First-principles data

CaHfSiO5 (C2/c), (100) surface, ending in O over O and CaHfSiO | r2SCAN | surface energy γ 0.9 J m-2
Sr2MoO4 (Pbca), (010) surface, ending in O over Sr | r2SCAN+U | surface energy γ 0.8 J m-2
LaMgAg (P-62m), (10-10) surface, ending in La over Ag | r2SCAN | surface energy γ 1.0 J m-2
AgGeNbO5 (C2/c, monoclinic), (100) facet, terminated by O over O and AgGeNbO | r2SCAN | surface energy γ 0.8 J m-2
TaSe3 (tantalum triselenide) (P2_1/m, monoclinic), (001) facet, terminated by Se over Se and Se | r2SCAN+rVV10 | surface energy γ 0.3 J m-2
FeMnGe (P-3m1, trigonal), (10-10) facet, terminated by half a layer of Mn over FeGe | r2SCAN | surface energy γ 1.6 J m-2
Zr2HfC3 (C2/m, monoclinic), (010) facet, terminated by HfZrC2 over Zr2C2 | r2SCAN | surface energy γ 3.6 J m-2
Sm(NH2SO3)3·H2O (P-1, triclinic), (001) facet, terminated by O (out of SO) over half a layer of O, H, S (out of SO) and N2HO | r2SCAN+rVV10 | surface energy γ 0.5 J m-2